ωB97X-D3(BJ) run on gas-phase abstraction W((CH3)3CN)2(N(CH3)2)2 + OH → W((CH3)3CN)2(CH3NCH2)(N(CH3)2) + H2O finished: charge on W in the first product from Hirshfeld population analysis = 0.65 e, O–H internuclear separation for the new bond in the second-listed product = 0.96 Å, MBO(O–H) for the new bond in the second product = 1.00, Hirshfeld charge on O in the second product = -0.33 e